Compound; System; Theory; Remark; Interaction energy ΔE_int at 3 Å [eV]
two-atom system of uncharged Ne and In in free space; lowest electronic state found, relative to the separated-atom limit; scalar-relativistic LDA; not checked against measurements; -0.046